InGaZnO4 (amorphous, quench rate = 270 K/ps), O atom (bonded to 2 Ga and 1 Zn at 1.85 to 2.03 Å), quenched structure 1, no defects
functional: r2SCAN with semicore states
remark: such values missed their lab check; a learned potential made the glass
C_Q(¹⁷O): 4.77 MHz